| compound | system | theory | remark | ¹⁷O NMR quadrupolar coupling parameter C_Q [MHz] | EFG asymmetry parameter η |
|---|---|---|---|---|---|
| amorphous indium gallium oxide with an atomic In:Ga ratio of 3:1 | O atom (bonded to 3 In; 2.55 Å from the defect) at interstitial H (charge -1; as a hydroxyl; nearest metals In at 2.4 Å, In at 2.5 Å, In at 2.6 Å, Ga at 2.9 Å and In at 2.9 Å) | DFT (r2SCAN) | such values missed their lab check; a learned potential made the glass; it may ionize in a larger cell; metals trap two of the electrons, and in HSE06 such forms are almost never as stable as charge +1 | 5.35 | 0.33 |
| a-InGaZnO4 (cooling rate 270 K/ps) | O atom (bonded to 1 In and 2 Ga; 2.96 Å from the defect) at an O vacancy holding one H (charge +1; as H on metal; the missing O was bonded to 2 In, 1 Ga and 1 Zn; nearest metals Ga at 1.8 Å, Zn at 2.2 Å, In at 2.6 Å, In at 2.8 Å and Ga at 3.3 Å) | DFT (r2SCAN) | such values missed their lab check; a learned potential made the glass | 5.63 | 0.37 |
| amorphous Ga-Zn oxide (Ga:Zn = 1:2) | O atom (bonded to 1 Ga and 2 Zn; 3.87 Å from the defect) at interstitial H (charge -1; as a hydroxyl; nearest metals Zn at 2.3 Å, Zn at 2.4 Å, Ga at 2.6 Å, Ga at 2.6 Å and Ga at 2.9 Å) | DFT (r2SCAN) | such values missed their lab check; a learned potential made the glass; metals trap two of the electrons, and in HSE06 such forms are almost never as stable as charge +1 | 5.27 | 0.15 |
| amorphous indium zinc oxide with an atomic In:Zn ratio of 1:5 | O atom (bonded to 4 Zn; 2.78 Å from the defect) at interstitial H (charge -1; as H on metal; nearest metals Zn at 1.6 Å, Zn at 1.7 Å, Zn at 2.4 Å, Zn at 2.6 Å and Zn at 3.1 Å) | DFT (r2SCAN) | such values missed their lab check; a learned potential made the glass; usually not the lowest form at this charge | 1.01 | 0.36 |